HSE06 on r2SCAN+rVV10 geometries gives Mg-alloyed rock-salt CaO containing 2 Mg in place of Ca per 16 formula units (one quasi-random cell, stress-free) (remark: not checked against measurements) an energy relative to 0.875 rock-salt CaO + 0.125 rock-salt MgO of 89.6 meV per formula unit.
RPA@PBEsol//r2SCAN+rVV10 predicts that 6-atom Zn nanocluster on ML h-BN (unreacted with the surface) (remark: a larger cell may hold a lower, longer shape; not checked against measurements; its convergence wasn't tested) has an energy of the heaped or upright form less the flat-lying form of -0.22 eV.
PBE0-D3(BJ)/SMD//B3LYP-D4 with no outer waters predicts that the aqueous conversion of [Mn(C4H3O6)(H2O)3]⁻ (octahedral, sextet, ligand bound by 1 alcohol O and 2 carboxyl O, protonated at alcohol O) to [Mn(C4H4O6)(OH)(H2O)3]⁻ (octahedral, sextet, ligand bound by 2 carboxyl O, protonated at alcohol O ×2) (balanced by liquid water; ligand, in any protonation state: L-tartrate) (remark: not checked against measurements) has a standard Gibbs energy change at 25 °C of 6.1 kJ/mol.
HSE06 gives an Al atom (bonded to 3 O at 1.67 to 1.78 Å and 1 F at 1.76 Å; bonded to the added F; 1.2 Å into the amorphous Al2O3 from the interface) at an O vacancy with added 2 F (charge 0; 1.8 Å into the amorphous Al2O3 from the interface) in a stack of amorphous Al2O3 on amorphous SiO2 (remark: one small model of the interface; includes a wider rearrangement of the stack) an intrinsic-atomic-orbital (IAO) charge of Al (ground state) of 1.43 e.
r2SCAN on r2SCAN+rVV10 geometries gives a surface O atom (bonded to H and Zr, and to Ga of the adsorbate; level with the adsorbate-free surface's top heavy atom; one of 2 alike) beside the adsorbed product of the step O-H* + GaMe3 → O-GaMe2* + CH4 on hydroxylated monoclinic ZrO2(-111), with 2.3 terminal OH, 2.3 bridging OH and 2.3 H2O per nm² (coverage 0.75 per nm²) (remark: the product may have lower forms) a Bader charge of O (ground state) of -1.32 e, a Bader charge of O (with the core hole, counting its charge) of -1.00 e and a range of the initial-state O 1s shifts over the like atoms (highest less lowest) of 0.30 eV.
DD-RSH-CAM predicts that Nb_Ga in CuAu-ordered Ga₀.₅Al₀.₅As [P4̄m2, #115] (an ordered alloy) (remark: a charge may not be stable) has a highest stable charge of 2 e and a lowest stable charge of -1 e.
DD-PBE0 on HSE06 geometries gives Hg_Si in 4H-SiC (4H polytype, charge +1, spin 3/2, on the hexagonal site of Si, about C3v symmetry, nucleus: Si with 4 C at 1.86 to 1.89 Å, 1.86 Å from the atom with the most spin, mean of 6 alike) (remark: the isotropic part lacks core polarization) an isotropic ²⁹Si hyperfine coupling a of 6.45 MHz and an axial ²⁹Si hyperfine coupling b (A∥ = a + 2b) of -0.38 MHz.
rev-vdW-DF2 gives H₂ adsorbed on Mo(321) with an I precoverage of 6.3 nm⁻² (1.11 nm² cell) (remark: a rough estimate, and no saddle) an energy to press the molecule through the layer, relative to the gas of 0.38 eV.
r2SCAN ΔSCF on r2SCAN+rVV10 geometries predicts that an N atom (bonded to 2 C and Hf, and to Mg of the surface; one of 3 alike) of intact adsorbed Hf(NEtMe)4 on bare MgO(100) (coverage 0.71 per nm²) (remark: its lab check passed, but had no case like this) has a core-level N 1s binding energy (from the vacuum level of the adsorbate-free surface, calibrated to one measured line) of 402.30 eV.
r2SCAN molecular dynamics predicts that the recoil ejection of HfF from the surface of amorphous HfO2 with 6.7 OH per nm², then modified (OH replaced by F: 0.8 per nm²) (kick along the outward normal to the group HfF as a whole, which has 6 Hf-O bonds to the surface and whose Hf lies 1.67 Å below the highest atom, 1.19 nm² cell at 0 K, one trajectory after a recoil of 15.4 eV, the departing fragment being the kicked atoms with any ligands that hung on them, less any that have broken away) (remark: may be off, as the trajectory didn't conserve energy well; a learned potential made the glass) has a rise of the departing fragment (at 137.63 fs) of 3.50 Å, a rise of the departing fragment (at 170.62 fs) of 4.00 Å, a rise of the departing fragment (at 200.13 fs) of 4.51 Å, a rise of the departing fragment (at 228.26 fs) of 5.02 Å and a rise of the departing fragment (at 258.12 fs) of 5.50 Å.
rev-vdW-DF2 gives a bilayer of BiTeI (Te-Bi-I from the bottom) in AbC BaC stacking (sites lettered from the bottom, anions in capitals) (remark: not checked against measurements) a valence band maximum relative to the vacuum above of -6.069 eV and a conduction band minimum relative to the vacuum above of -4.887 eV.
r2SCAN predicts that manganese-doped R3m InGaZnO₄ with a dopant concentration of 1.4×10²¹ cm⁻³ (11.1% of the zinc sites) (crystal with Ga and Zn in separate layers, periodic array of neutral dopants, at the undoped r2SCAN lattice, no spin-orbit coupling) (remark: not checked against measurements) has a dopant scattering potential for electrons (rms matrix element times cell volume, between states 0.73 Å⁻¹ apart and 1.51 eV from the band edge) of 14 eV Å³.
HSE06+rVV10 on r2SCAN+rVV10 geometries gives single Zn atom on freestanding 1H-MoTe₂ monolayer with one Te vacancy in the top Te layer (where it lands from above, in a periodic sheet of 62 atoms) a highest filled level relative to the vacuum (on the atom's side) of -5.26 eV and a lowest empty level relative to the vacuum (on the atom's side) of -4.06 eV.
r2SCAN predicts that a near-interface Si vacancy in HfO₂/Si(001) (0.3 Å into the Si from interface 2, the lower (001) face of Si against HfO2, at a site bonded to 2 O + 2 Si) (remark: one site in one model; one charge is only metastable; includes a wider rearrangement of the stack; not converged with the cell's size; the same calculation in HSE06 missed its lab check) has a transition level above valence band of Si (0/-2) of 1.46 eV, a transition level above valence band of Si (-1/-2) of 1.93 eV and a transition level above valence band of Si (-2/-3) of 0.88 eV.
HISS predicts that Ga on Zn's site next to a vacancy of Zn in InGaZnO4 [P2/m] (with its cations ordered, net spin 1 μB at charge 0 and 0 μB at charge -1) (remark: one charge is never the lowest (negative U); this method missed its lab check) has a transition level above valence band (0/-1) of 1.40 eV and a transition level below conduction band (0/-1) of 2.65 eV.
LC-ωPBE-D3(BJ)/SMD//B3LYP-D4 predicts that the oxidation of the Si–Ge bond in the SiGe cluster model Si(GeH₃)₂(OH)-GeH₃ by H₂SO₅ in aqueous solution (3 further explicit waters, etchant at 1 mol/L, its parts already together, multistep oxidation) (remark: this method missed its lab check; in ωB97M-V/SMD it lies below a neighboring minimum, so is no barrier from that side) has a Gibbs energy of the first transition state relative to the separated reactants (Si-O forms and 2 H transfers, 25 °C) of 61.8 kJ/mol.
RPBE//rev-vdW-DF2 predicts that the reaction CO2* → CO* + O* on Ru/Si-terminated CsCl-type RuSi(110) precovered with 6.2 CO per nm² (0.97 nm² cell) has a reverse activation barrier from the separately adsorbed products of 1.10 eV and an energy of the transition state less that on the clean surface, both relative to the gas of 0.18 eV.
r2SCAN+rVV10 gives the band of the antisymmetric Ga-N stretch of N bonded to three Ga and Hf (the 3rd highest in wavenumber of 3 such; one mode per cell) at the reacting site after the step HfCl4 → HfCl3* + Cl* on uncovered GaN(101̄0) (1.0 nm² cell) (remark: not checked against measurements; the product may have lower forms; less sure, as it couples to atoms that were held) an infrared intensity (per cell, field normal to the surface) of 7.0 km/mol.
RPBE ΔSCF on r2SCAN+rVV10 geometries gives a surface Ta atom (bonded to 5 N, and to O of the adsorbate; 0.6 Å below the adsorbate-free surface's top heavy atom; one of 3 alike) beside intact adsorbed Si(OEt)4 on distorted form of the adsorbate-free c-TaN(100) surface (coverage 0.65 per nm²) (remark: its lab check passed, but had no case like this; the thin slab distorts; the surface is metastable, as it has a lower form; the slab is probably too thin, so it may be 0.4 eV off; its calibration, in a metal, may not carry over) a core-level Ta 4f7/2 binding energy (from the Fermi level, calibrated to one measured line) of 23.83 eV.
ωB97M-V/SMD//B3LYP-D4 gives the aqueous TaO(OH)₂-OTaO(OH)₂ + OH⁻ reaction (Ta–O cleavage, Ta₂O₅ cluster model) (2 further explicit waters, etchant at 1 mol/L, hydrolysis) (remark: this method missed its lab check; includes the metal's uptake of water; the metal may hold too few waters; forms with a further bridge, which can be much lower, were left out) an electronic energy of the reactant complex relative to the separated reactants of -208.3 kJ/mol, an electronic energy of the transition state relative to the separated reactants (Ta-O breaks and H transfer) of -157.4 kJ/mol and an electronic energy of the product complex relative to the separated reactants of -150.0 kJ/mol.
HISS predicts that hydrogen interstitial close to the amorphous HfO₂/amorphous In₂O₃ interface (3.4 Å into the amorphous HfO2 from interface 1, bonded to 1 O at charge +1, bonded to 2 Hf at charge -1) (remark: one site in one model; one charge is only metastable; not converged with the cell's size; its depth differs with its charge; the same calculation in HSE06 missed its lab check) has a transition level above valence band of amorphous In2O3 (+1/-1) of 3.72 eV.
PBEsol gives Bi_5 cluster on monolayer MoTe₂ (unreacted with the surface) (remark: the same calculation in r2SCAN+rVV10 missed its lab check) an energy of the heaped or upright form less the flat-lying form of -1.06 eV.
r2SCAN gives a Zn atom (bonded to 4 O; 3.76 Å from the defect) at an O vacancy holding one H (charge +1; as H on metal; the missing O was bonded to 4 Zn; nearest metals Zn at 1.8 Å, Zn at 1.9 Å, Zn at 2.6 Å, Zn at 2.7 Å and Zn at 3.1 Å) in amorphous Ga-Zn oxide (Ga:Zn = 1:5) (remark: not checked against measurements; a learned potential made the glass; without the cell's charged background, about 0.2 eV higher per unit of positive charge; with the core hole its sign may differ) an initial-state Zn 1s binding-energy shift (relative to its element's mean in the defect-free film) of 0.23 eV and an initial-state Zn 1s binding-energy shift (relative to the same atom without the defect) of 0.06 eV.
r2SCAN+rVV10 gives SiMe4 adsorbed on bare hexagonal La2O3(0001) (coverage 0.83 per nm², intact) a deformation energy of the surface of 0.01 eV, a deformation energy of the adsorbate of 0.01 eV, an interaction energy of the deformed adsorbate and surface of -0.50 eV and a nonlocal dispersion term of the adsorption energy of -0.29 eV.
r2SCAN with HSE06 band edges gives Ru on Al's site in luzonite Ga3AlAs4 [P-43m] (an ordered alloy) a highest stable charge of 1 e.
HSE06 gives Ti_Al in AlN (charge -1, spin 1, about C3v symmetry, nucleus: Al with 4 N at 1.84 to 1.92 Å, 3.22 Å from the atom with the most spin, mean of 3 alike) a quadrupole coupling eQVzz/h of ²⁷Al of -5.40 MHz, a field-gradient asymmetry η of 0.57, a net spin on the atom (in its Voronoi cell) of 0.011 electrons, a net s spin on the atom (in its PAW sphere) of 0.001 electrons, a net p spin on the atom (in its PAW sphere) of 0.002 electrons and a net d spin on the atom (in its PAW sphere) of 0.002 electrons.
r2SCAN predicts that a Ga atom (with a share of the trapped electrons; neighbours O at 1.87, 1.89 and 1.91 Å; nearest metal In at 2.67 Å; 1.78 Å from the defect) at an O vacancy (charge 0; the missing O was bonded to 1 In and 2 Ga; nearest metals In at 1.7 Å, Ga at 1.8 Å, Ga at 2.8 Å, Ga at 3.1 Å and In at 3.3 Å) in a-InGaO (In:Ga = 1:2) (remark: a learned potential made the glass; includes a lasting rearrangement of the glass) has a gain of s electrons in the atom's sphere (relative to the same atom without the defect) of 0.08.
rev-vdW-DF2 predicts that atomic Cl adsorbed on Co/Si-terminated CoSi(100) precovered with 1.3 iPr-amd per nm² (1.56 nm² cell, iPr-amd: N,N'-diisopropylacetamidinate) has a net Bader charge on the adsorbate of -0.59 e, a work function change on adsorption of 0.14 eV and a highest harmonic wavenumber of the adsorbate of 216 cm-1.
r2SCAN predicts that one Cl atom captured by the Si monovacancy in RhSi [Pnma, #62] (Cl next to 6 Rh and 2 Si) (remark: not checked against measurements) has a binding energy of interstitial Cl to the vacancy (positive if they attract, without zero-point energy) of 5.10 eV and a binding energy of interstitial Cl to the vacancy (positive if they attract, with zero-point energy) of 5.10 eV.
r2SCAN gives Mo_Sn in rutile SnO₂ (in its lowest form at each charge) (remark: not checked against measurements) a relaxation volume (charge +2, Fermi level at the valence band top) of -4.2 Å³, a relaxation volume (charge +2, Fermi level at the conduction band bottom) of 12.9 Å³, a slope of the formation energy with tensile biaxial strain in the (001) plane (charge +2, Fermi level at the valence band top) of 60 meV/% and a slope of the formation energy with tensile strain under uniaxial stress along [100] (charge +2, Fermi level at the valence band top) of 12 meV/%.
HSE06 on r2SCAN+rVV10 geometries gives Sc-substituted Pbca ZrO₂ (antipolar orthorhombic), Sc/(all cations) = 12.5%, compensating O vacancy site fraction = 3.12% (clamped to the polar phase's (001) plane at 0% biaxial strain, in its own lowest orientation, one quasi-random Zr28Sc4O62 cell) (remark: not checked against measurements) an energy relative to the polar Pca21 film of 3.4 meV per formula unit.
r2SCAN predicts that an O atom (bonded to 1 In, 2 Ga and 1 Zn; 2.76 Å from the defect) at interstitial H (charge -1; as a hydroxyl; nearest metals Zn at 2.4 Å, Ga at 2.5 Å, Ga at 2.5 Å, Ga at 2.6 Å and Zn at 3.3 Å) in amorphous indium gallium zinc oxide with an atomic ratio of In:Ga:Zn = 2:1:3 (remark: not checked against measurements; a learned potential made the glass; metals trap two of the electrons, and in HSE06 such forms are almost never as stable as charge +1; includes a lasting rearrangement of the glass; without the cell's charged background, about 0.2 eV higher per unit of positive charge; with the core hole its sign may differ) has an initial-state O 1s binding-energy shift (relative to its element's mean in the defect-free film) of 0.58 eV and an initial-state O 1s binding-energy shift (relative to the same atom without the defect) of -0.37 eV.